Computed values

| formula | symmetry | case | functional | remark | result |
|---|---|---|---|---|---|
| (110) Fe₂NiGa inverse Heusler alloy surface | - | film thickness 6.0 Å | HSE06 | doubtful | spin polarisation near the Fermi level -10.55 % |
| Cu₂HgSnS₂Te₂ | Fmm2 | point defect Ga_{Hg}, 1-in-4 replacement | r2SCAN | - | density of states within about 0.4 eV of the Fermi level 0.165 states/eV per atom |
| Pb₃SnSeTe₃ | P4mm | point defect Sb_{Te} (next to 6 Pb), 1-in-12 replacement | HSE06 | - | calculated widest gap near the Fermi level 0.284 eV; calculated gap between filled and empty levels 0.000 eV |
| MgHf2Ni4Al | P-3m1 | (11-20) surface, 10.3 Å film | HSEsol | - | work function 4.23 eV |
| HfZr₄C₄ | I4/m | point defect Vac_{Zr} (q = 0), supercell of 36 atoms | r2SCAN+SOC | - | density of states within about 0.4 eV of the Fermi level 0.280 states/eV per atom |
| (010) CoPTe surface | Pca2₁ | film thickness 17.4 Å | r2SCAN | - | surface energy 0.61 J/m2 |
| ordered Ga₀.₅Al₀.₅N | P4/nmm | point defect Vac_{Al} (q = 0), supercell of 32 atoms | PBEsol | doubtful: the moment doesn't fit the electron count, so bands are partly filled on this k-mesh | net spin moment of the cell 1.948 μB; largest spin moment on one atom 0.342 μB |
| SrMgSe₂ | R3̄m | - | PBEsol | - | volume 24.7 Å³/atom |
| Hg₂Zn₃SeTe₄ | Cm | point defect S_{Te} (site 3 of 4), 1-in-12 replacement | HSE06 | doubtful: it includes the strain energy of another functional's geometry | substitution energy -0.02 eV |
| anatase TiO₂ | - | point defect Pd_{Ti}, 1-in-10 replacement | BEEF-vdW | - | substitution energy 9.22 eV |
| Mn₂AgAl₃ | P4/mmm | - | PET-OMat-S (machine-learned potential) | - | shear modulus (Hill average) 62.70 GPa; Young's modulus (Hill average) 160.1 GPa; elastic constant C11 259.7 GPa; elastic constant C12 62.18 GPa; elastic constant C13 84.11 GPa; elastic constant C33 135.5 GPa |
| zinc-blende GaSb | - | point defect Na_{Ga}, 1-in-16 replacement | r2SCAN+D3(BJ) | doubtful: the moment doesn't fit the electron count, so bands are partly filled on this k-mesh | net spin moment of the cell 0.889 μB; largest spin moment on one atom 0.070 μB |